First-principles data

Formula  Symmetry  Method  Result
tetragonal CsK2ReO4  I-4  r2SCAN  electron effective mass m* 4.10 m0
cubic Fr2NaSbBr6  Fm-3m  r2SCAN+rVV10  calculated band-gap energy 2.75 eV